Simulation summary

## Si(110), with one H on each top Si atom, reaction Si-H* + SnCl4 → Si-SnCl3* + HCl, 1.25 nm² cell
r²SCAN+rVV10 results
bond distance of the new Sn-Si bond in the final state: 2.61 Å